Fe2S3 (space group No. 36) | r2SCAN | largest atomic magnetic moment: 3.33 Bohr magnetons | volume magnetization μ_0M: 0.00 T | FM stabilisation energy against the most favourable competing order: -568 meV per magnetic atom
Cs2FeBr6 (space group No. 225) | r²SCAN+rVV10 | largest atomic magnetic moment: 3.60 Bohr magnetons | volume magnetization μ_0M: 0.16 T | absolute DOS spin polarization at E_F: 100 % | FM stabilisation energy against the most favourable competing order: 32 meV per magnetic atom
CaMnAs (space group No. 129) | r2SCAN | largest atomic magnetic moment: 3.97 Bohr magnetons | volume magnetization μ_0M: 0.74 T | absolute DOS spin polarization at E_F: 98 % | FM stabilisation energy against the most favourable competing order: 4 meV per magnetic atom
Sr2CuTaO6 (space group C2/m) | r2SCAN | largest atomic magnetic moment: 1.03 Bohr magnetons | volume magnetization μ_0M: 0.00 T | FM stabilisation energy against the most favourable competing order: -98 meV per magnetic atom
ReCoOsIr5 (space group No. 129) | r2SCAN | largest atomic magnetic moment: 2.09 Bohr magnetons | volume magnetization μ_0M: 0.00 T | absolute DOS spin polarization at E_F: 0.0 % | FM stabilisation energy against the most favourable competing order: -9.3 meV per magnetic atom
KFeO (space group No. 139) | r2SCAN | largest atomic magnetic moment: 2.58 Bohr magnetons | volume magnetization μ_0M: 0.00 T | FM stabilisation energy against the most favourable competing order: -59 meV per magnetic atom
MnSn2O6 (space group P42/mnm) | r²SCAN+U | largest atomic magnetic moment: 2.66 Bohr magnetons | volume magnetization μ_0M: 0.35 T | FM stabilisation energy against the most favourable competing order: 3 meV per magnetic atom
PdVF6 (space group No. 2) | r²SCAN+U | largest atomic magnetic moment: 1.41 Bohr magnetons | volume magnetization μ_0M: 0.00 T | FM stabilisation energy against the most favourable competing order: -40.7 meV per magnetic atom
BiFeO3 (space group P2/c) | r2SCAN | largest atomic magnetic moment: 3.51 Bohr magnetons | volume magnetization μ_0M: 0.00 T | FM stabilisation energy against the most favourable competing order: -343 meV per magnetic atom [observed: BiFeO3 (R3c): ordered moment 3.8 μB (for Fe, approximate); BiFeO3 (rhombohedral R3c): saturation magnetisation 0.0149 T (film, 298 K, weak ferromagnetism, maximum field 30 kOe, substrate contribution subtracted, magnetic hysteresis loop)]
CeRu3Si2 (space group P6/mmm) | r2SCAN | largest atomic magnetic moment: 0.69 Bohr magnetons | volume magnetization μ_0M: 0.06 T | absolute DOS spin polarization at E_F: 31 % | FM stabilisation energy against the most favourable competing order: 3 meV per magnetic atom
Li2Mn(OH)6 (space group No. 146) | r²SCAN+rVV10 (remark: the magnetic order is undecided) | largest atomic magnetic moment: 2.55 Bohr magnetons | volume magnetization μ_0M: 0.34 T | FM stabilisation energy against the most favourable competing order: 0.0 meV per magnetic atom
TiICl2 (space group No. 63) | r²SCAN+U+rVV10 | largest atomic magnetic moment: 0.77 Bohr magnetons | volume magnetization μ_0M: 0.00 T | FM stabilisation energy against the most favourable competing order: -85 meV per magnetic atom